[N12-SX] rhombohedral HgGaSbTe (11-20) (No. 160), film thickness 4.4 Å: E_vac − E_VBM = 5.23 eV
[PBEsol+D3(BJ)] monoclinic BiSeI (No. 11), two-dimensional structure, 1 ML: E_vac − E_VBM = 6.05 eV; vs observed: BiSeI (Pnma): ionisation energy = 6.3 eV (approximate, BiOI contamination on sample surface)
[r2SCAN] In5As2Sb3 (Cm), (010) surface, 6.7 Å film: E_vac − E_VBM = 4.93 eV
[PBEsol] ScSiSe3, Ge substituting for Si in a sheet, 1 in 8: E_vac − E_VBM = 6.06 eV
[LAK] PbSn4Se5 (C2/m), (100) surface, 6.1 Å film (remark: doubtful: the cells may differ in a second way, such as a distortion that only some of them made, so their differences needn't come from the stated change): E_vac − E_VBM = 4.88 eV
[HSE06] tetragonal radium magnesium fluoride Ra₂MgF₆ (100) (No. 139), film thickness 8.2 Å: E_vac − E_VBM = 8.56 eV
[HSE06] monoclinic Pb₂Cd₂S₃Te (010) (No. 8), film thickness 4.1 Å: E_vac − E_VBM = 5.78 eV
[sX-LDA] Mo2Te3Se, sheet (remark: doubtful): E_vac − E_VBM = 5.22 eV
[rVV10] monoclinic TiMo₂S₃Se₃ (No. 8), two-dimensional structure, thickness of 2 layers (remark: doubtful): E_vac − E_VBM = 5.89 eV
[EV93] rhombohedral YScCSe (11-20) (No. 160), film thickness 5.4 Å: E_vac − E_VBM = 3.25 eV
[HSE12+SOC] orthorhombic rubidium aluminum sulfide RbAlS₂ (110) (No. 40), film thickness 7.8 Å: E_vac − E_VBM = 6.22 eV
[r2SCAN] orthorhombic In₃Ga₂As₃Sb₂ (010) (No. 44), film thickness 8.7 Å: E_vac − E_VBM = 4.66 eV